Computed values

formula	space group	case	theory	remark	result
rhombohedral bismuth ferrite	-	arsenic-on-oxygen substitution ($\mathrm{As_{O}}$), on 1 of 18 sublattice sites	hybrid DFT (HSE06)	doubtful: the moment doesn't fit the electron count, so bands are partly filled on this k-mesh	calculated widest DOS gap near the Fermi level E$_F$ 0.766 eV; calculated E$_{gap}$ (HOMO-LUMO) 0.000 eV; total magnetization of the cell 0.500 μB; largest on-site spin moment 4.114 μB
NiCuAl$_2$	Cm	neutral vacancy on the aluminum sublattice ($\mathrm{V_{Al}}$) (next to 9 Al and 3 Ni), 36-atom simulation cell, with respect to the elemental phases	hybrid DFT (HSE06)	doubtful: it includes the strain energy of another functional's geometry	ΔE$_f$ 1.49 eV
Nb$_2$PtGa$_3$	P6$_3$/mmc	(10$\bar{1}$0) surface, 13.4 Å thick	DFT-PBEsol	-	mean density of states in a window of roughly ±0.2 eV centred on E$_F$ 0.561 states/eV per atom
AuCoS$_2$	P6$_3$/mmc	(11$\bar{2}$0) surface, 5.0 Å thick	hybrid DFT (HSE06)	-	calculated direct gap E$_g$,dir 0.763 eV